Computed values

Task: estimate the r2SCAN meta-GGA result for CoGeO3 (cobalt metagermanate) [C2/c].
Answer: elongation of the equilibrium crystal habit 1.32, Wulff shape flatness 1.099, percentage area of the main crystallographic form in the equilibrium habit 53 %, ⟨γ⟩_Wulff 0.98 J/m^2 and nanoparticle formation energy (size 5 nm) -1.446 eV atom⁻¹